Computed values

* YMn3Ga9 in C2/m, monoclinic: PBEsol DOS within ~0.4 eV of EF 0.633 states/eV per atom, degree of spin polarisation around EF -12.84 %, largest on-site spin moment 1.762 Bohr magnetons
* Hf2TiNi4Ge4 in Immm, orthorhombic, uniaxially strained by +1.6% along [010]: LDA DOS within ~0.4 eV of EF 0.473 states/eV per atom
* Sn3Si5C8 in P3m1: rev-vdW-DF2 DOS within ~0.4 eV of EF 0.196 states/eV per atom
* Pt2B in P4/mmm: PBEsol+SOC DOS within ~0.4 eV of EF 0.313 states/eV per atom